Calculated properties

ωB97M-V//PBE0-D3(BJ) gives the gas-phase reaction MoCl4(NCMe)2 + SiH4 → MoHCl3(NCMe)2 + SiH3Cl (NCMe: acetonitrile) (remark: not checked against measurements) a reaction Gibbs free energy at 298 K and 1 bar of 9 kJ/mol, a reaction Gibbs free energy at 500 K and 1 bar of 3 kJ/mol and a reaction Gibbs free energy at 700 K and 1 bar of -4 kJ/mol.

ωB97M-V//PBE0-D3(BJ) gives the gas-phase reaction [GaH2Me]2 → 2 GaH2Me (remark: not checked against measurements) a reaction Gibbs free energy at 298 K and 1 bar of 43 kJ/mol, a reaction Gibbs free energy at 500 K and 1 bar of 7 kJ/mol and a reaction Gibbs free energy at 700 K and 1 bar of -28 kJ/mol.